α-Ga2O3 in R-3c, P on Ga's site, neutral, 1e20 defects/cm³, averaged over directions by r²SCAN + T-matrix and Boltzmann transport (remark: this method missed its lab check) → lattice contribution to the thermal conductivity at 200 K 22.5 W/(m·K), lattice contribution to the thermal conductivity at 400 K 10.6 W/(m·K), lattice contribution to the thermal conductivity at 600 K 7.09 W/(m·K)
free-standing Hf0.5Zr0.5O2 slab (parent phase: polar orthorhombic Pca21, orientation: (001), cation layers: 4), polar axis c, Hf and Zr in alternate planes, with 2 H2O taken up on each face per 26 Å² cell, faces named by its polarization as cut by r²SCAN+rVV10 (remark: not checked against measurements; the film left that phase as it relaxed, and what it became depends on the search) → mean M–(μ_3-O) bond distance on the face with positive bound charge 2.09 Å, mean Bader charge of 3-coordinate oxygen at the positively polarised face -1.30 e, mean length of the bonds from OH to its 2 coordinating metal ions at the positive polar termination 2.19 Å, mean Bader charge on OH bonded to 2 cations at the positive polar face -0.70 e
bare Cu(111) slab, surface Cu atom (bonded to 9 Cu, and to Ge of the adsorbate; level with the adsorbate-free surface's top heavy atom) beside reacted Ge2H6 (split into Ge2H5 (on Cu) and H (on Cu)), coverage 1.14 per nm² by r²SCAN on r²SCAN+rVV10 geometries (remark: other products may be lower) → net Bader charge of the copper atom in the ground state -0.01 e, Bader charge of Cu with the core hole (hole charge included) 0.49 e
amorphous In-Ga-Zn oxide (In:Ga:Zn = 1:4:1), O atom (bonded to 1 In and 2 Ga; to 1 In, 2 Ga and 1 Zn without the defect; 3.45 Å from the defect) at interstitial H (charge -1; as a hydroxyl; nearest metals Ga at 2.4 Å, In at 2.4 Å, Ga at 2.6 Å, Ga at 2.7 Å and Ga at 3.3 Å) by r2SCAN (remark: not checked against measurements; a learned potential made the glass; metals trap two of the electrons, and in HSE06 such forms are almost never as stable as charge +1; includes a lasting rearrangement of the glass; without the cell's charged background, about 0.2 eV higher per unit of positive charge; with the core hole its sign may differ) → initial-state contribution to the O 1s binding energy shift from the average over O atoms in the defect-free film 0.39 eV, change in the atom's initial-state O 1s binding energy on introducing the defect 0.10 eV
all-amorphous HfO2-on-InGaZn4O7 stack, In atom (bonded to 5 O at 2.07 to 2.29 Å; 4.8 Å into the amorphous InGaZn4O7 from the interface) in a stack by r²SCAN ΔSCF on HSE06 geometries (remark: atoms' shifts narrowly missed their lab check; one small model of the interface) → In 3d XPS peak shift towards higher binding energy from the average position inside the amorphous InGaZn4O7 0.19 eV
the reaction AlCl3* → AlCl2* + Cl* on Mo(111) by harmonic transition-state theory on r²SCAN+rVV10//rev-vdW-DF2 (remark: the same calculation in rev-vdW-DF2 missed its lab check on barriers; it probably has a faster way to split) → log10 of the forward rate constant in s⁻¹ at 200 °C 9.4, log10 of the forward rate constant in s⁻¹ at 300 °C 9.9, log10 of the forward rate constant in s⁻¹ at 400 °C 10.3, log10 of the backward rate constant in site⁻¹ s⁻¹ at 300 °C and unit coverages 7.4, log10 of the reaction probability per gas-surface collision at 300 °C 0.0
OCH3-functionalized (101) face of α-cristobalite SiO2 (4.9 groups/nm²), band of the umbrella of CH3 bonded to O (mixed with the antisymmetric deformation of CH3 bonded to O; 8 modes per cell), 1.6 nm² cell by PBEsol (remark: not checked against measurements; rough, from few k-points) → IR intensity per cell summed over both in-plane directions 1.3 km/mol
amorphous In-Ga-Zn-O (In:Ga:Zn = 4:2:3), O atom (bonded to 2 In and 1 Zn; to 2 In and 2 Zn without the defect; 3.56 Å from the defect) at an O vacancy holding two H (charge +2; as one H on metal and a hydroxyl; the missing O was bonded to 3 In and 1 Zn; nearest metals In at 2.0 Å, Zn at 2.1 Å, In at 2.3 Å, In at 2.7 Å and Ga at 3.1 Å) by LAK on r²SCAN geometries (remark: such values missed their lab check; a learned potential made the glass) → ¹⁷O QCC (C_Q) 5.39 MHz
adsorbate-free W(110) surface, ordered monolayer of the phosphonic acid C18H39O3P (R-PO(OH)2 → RPO3* + H2, R = octadecyl), 4.04 molecules per nm², 2 per cell by optB88-vdW on rev-vdW-DF2 geometries (remark: this kind of calculation missed its lab check; such changes were mostly too negative; noisy by about 0.05 eV) → work function shift ΔΦ on coating -1.66 eV
an O vacancy in amorphous In-Ga-Zn oxide (In:Ga:Zn = 2:1:2), 161-atom sample no. 1, Fermi level at the conduction band minimum, against ½O2 by HSE06 (remark: a learned potential made the glass; not checked against measurements) → E_f at the most stable site (q = +2) 1.72 eV, E_f at the most stable site (q = 0) 2.65 eV
an interstitial O2 molecule in amorphous InGaZnO4 of low density (4.75 g/cm³), at a site beside a void where it rests at charge 0 as a triplet O2 molecule, with O bonded to no metal, and O bonded to no metal by DD-PBE0 (remark: a learned potential made the glass; not checked against measurements, and a related check on crystals missed; one site in one model; includes a lasting rearrangement of the glass) → correlation energy U including structural relaxation 0.88 eV
single interstitial Ca atom in a-AlN, charge +2, Fermi level at mid-gap, mean over cells' lowest sites by PBEsol on r²SCAN geometries (remark: not checked against measurements; a learned potential made the glass) → formation energy with μ_Ca = E(bulk Ca) -0.65 eV, solution energy relative to a free Ca atom -2.76 eV
Si(100)-(2×1), with one Cl on each dimer atom, reaction Cl* + B2H6 → H* + B2H5Cl, 1.18 nm² cell, gas at 10 Pa by transition-state theory on r²SCAN+rVV10 (remark: this method missed its lab check on sticking probabilities) → base-10 logarithm of the per-site net rate in s⁻¹ at 150 °C, assuming no competing reactions -18.8, base-10 logarithm of the per-site net rate in s⁻¹ at 250 °C, assuming no competing reactions -15.0, base-10 logarithm of the per-site net rate in s⁻¹ at 350 °C, assuming no competing reactions -12.3, base-10 logarithm of the per-site net rate in s⁻¹ at 450 °C, assuming no competing reactions -10.4
a free-standing (001) film of 4 cation layers cut from polar orthorhombic (Pca21) ZrO2, polar axis c, with 2 × (O replaced by 2 F) on each face per 27 Å² cell, faces named by its polarization as cut by LDA on r²SCAN+rVV10 geometries (remark: not checked against measurements; the film left that phase as it relaxed, and what it became depends on the search; rough, as the bare film leaves this phase) → E(products) − E(reactants) per O replaced by 2 F when the clean slab reacts with HF and liberates H2O -2.716 eV
pristine (100) surface of TiN, reaction MoO2Br2 → MoO2Br* + Br* at a full inhibitor layer of butanethiol (bound by BuSH → C4H9S* + ½ H2; 5.6 per nm²), 1.78 nm² cell, gas at 10 Pa by transition-state theory on r²SCAN+rVV10 (remark: not checked against measurements; from a constrained structure, not a true saddle; other bonds change too; the inhibitors move aside, over an unknown barrier; the reference layer relaxed to a lower form; the top may be a constrained point on the way into the layer; with estimated vibrations) → Arrhenius Ea of the reaction from the adsorbed state at 400 °C 1.13 eV, log10 of the forward prefactor in s⁻¹ at 400 °C, with the adsorbed state as the initial state 12.6, log10(k/s⁻¹) from the adsorbed state at 400 °C 4.2, lg(k_rev/s⁻¹), T = 400 °C -2.2, base-10 logarithm of the per-site forward rate in s⁻¹ at 400 °C, assuming no reverse reaction -6.7
a Si dangling bond (backed by two N and one O) with P in place of the Si near the interface of SiO2 on Si3N4, 0.7 Å into the amorphous Si3N4 from interface 2 by HSE06 (remark: one site in one model; this method missed its lab check) → trap energy ET − EV for the 0/-1 transition, with respect to the a-Si3N4 valence band 2.70 eV